Co₂HfSi₂ in I4/mmm, no. 139 by HISS → lowest optical phonon at the zone centre (negative if imaginary) 145.4 cm⁻¹
Co5Si in Cmmm by PBEsol → lowest optical phonon at the zone centre (negative if imaginary) 161.6 cm⁻¹
chalcopyrite Ga₀.₅Al₀.₅P by PBEsol → lowest optical phonon at the zone centre (negative if imaginary) 109.9 cm⁻¹, mean lattice thermal conductivity at 300 K 39.91 W/(m K), lattice thermal conductivity across the c axis at 300 K 40.14 W/(m K), lattice thermal conductivity along the c axis at 300 K 39.45 W/(m K), mean lattice thermal conductivity at 300 K with a single isotope of each element 40.55 W/(m K)
CsKAg₂O₄ in C2, no. 5 by r2SCAN → lowest optical phonon at the zone centre (negative if imaginary) 55.94 cm⁻¹, mean electronic relative permittivity 3.663, long-wavelength refractive index (mean over directions) 1.914
Mg₃Zr₂ in R3̄m, no. 166, +3% biaxial (0001) strain at constant perpendicular cell length by PBEsol → lowest optical phonon at the zone centre (negative if imaginary) 63.27 cm⁻¹
Sr₄SiGeO₈ in F222, no. 22, +1.5% shear deformation between [100] and [001] by PET-OMat-S (machine-learned potential) → lowest optical phonon at the zone centre (negative if imaginary) 73.39 cm⁻¹
Cs₃CuF₆ in P1̄, no. 2, P = 2 GPa by SevenNet-l3i5 (machine-learned potential) (remark: doubtful) → lowest optical phonon at the zone centre (negative if imaginary) 51.15 cm⁻¹
spinel magnesium indium selenide by PBEsol → lowest optical phonon at the zone centre (negative if imaginary) 36.62 cm⁻¹
Cd₃Zn₄S₇ in R3m, no. 160 by PET-OMat-S (machine-learned potential) → lowest optical phonon at the zone centre (negative if imaginary) 27.51 cm⁻¹, mean lattice thermal conductivity at 300 K 7.646 W/(m K), lattice thermal conductivity across the c axis at 300 K 7.749 W/(m K), lattice thermal conductivity along the c axis at 300 K 7.439 W/(m K), mean lattice thermal conductivity at 300 K with a single isotope of each element 7.924 W/(m K)
Pb₂HgZnS₄ in P3m1, no. 156, at the lattice parameters of Cd₂HgZnS₄ by MACE-MPA-0 (machine-learned potential) → lowest optical phonon at the zone centre (negative if imaginary) -46.49 cm⁻¹
Rh2ZnGe in P4/mmm by HSE12s → lowest optical phonon at the zone centre (negative if imaginary) 91.15 cm⁻¹
beta-KrF2 in P42/mnm, at 0.5 GPa by rVV10 → lowest optical phonon at the zone centre (negative if imaginary) 43.66 cm⁻¹
CsKAuAs in Ama2, on the lattice of RbKAuAs by r2SCAN → lowest optical phonon at the zone centre (negative if imaginary) 45.05 cm⁻¹
GaBNAs in P6̄m2, no. 187 by PET-OMAD-S+D3(BJ) (machine-learned potential) (remark: doubtful: it relaxed to a cell whose proportions differ from the given one's by over 8%) → lowest optical phonon at the zone centre (negative if imaginary) -116.9 cm⁻¹
ScNiF₆ in R3̄, no. 148, P = 3 GPa by r2SCAN → lowest optical phonon at the zone centre (negative if imaginary) 149.8 cm⁻¹
LaPt2Al3 in P6/mmm by PBEsol → lowest optical phonon at the zone centre (negative if imaginary) 86.88 cm⁻¹, resistivity from phonons at 300 K (in the basal plane) 31.60 μΩ cm, resistivity from phonons at 300 K (along c) 18.96 μΩ cm, electron-phonon coupling constant λ 0.910, electrons' mean free path at 300 K 5.890 nm